Computed values

When Y on Cu's site in BaYCuSe3 [Cmcm] (in the growth that favours it most) is calculated with r²SCAN+rVV10 with HSE06 band edges (remark: further charges may be stable), the ΔEf(q = +2) with the Fermi energy at the VBM is 0.84 eV, the ΔEf(q = +1) with the Fermi energy at the VBM is 2.47 eV and the ΔEf(q = 0) with the Fermi energy at the VBM is 4.21 eV.
We ran r²SCAN with HSE06 band edges on O vacancy in Pb2(BO3)Br [P321] (in the growth that favours it most) (remark: further charges may be stable) and found that its ΔEf(q = +2) with the Fermi energy at the VBM is -2.01 eV, its ΔEf(q = +1) with the Fermi energy at the VBM is 0.38 eV and its ΔEf(q = 0) with the Fermi energy at the VBM is 2.50 eV.
We ran r²SCAN with HSE06 band edges on a Sc-on-Na antisite defect in double perovskite Cs2NaScF6 (defect formation energy minimized over growth conditions) and found that its ΔEf(q = +2) with the Fermi energy at the VBM is -13.17 eV, its ΔEf(q = +1) with the Fermi energy at the VBM is -6.12 eV, its ΔEf(q = 0) with the Fermi energy at the VBM is 2.10 eV, its ΔEf(q = -1) with the Fermi energy at the VBM is 10.76 eV and its ΔEf(q = -2) with the Fermi energy at the VBM is 20.50 eV.
We ran r²SCAN with HSE06 band edges on the Mg_{In} defect in Ga₂InN₃ [Cmc2₁, no. 36] (in equilibrium with the host's decomposition products) and found that its ΔEf(q = 0) with the Fermi energy at the VBM is 1.76 eV and its ΔEf(q = -1) with the Fermi energy at the VBM is 1.85 eV.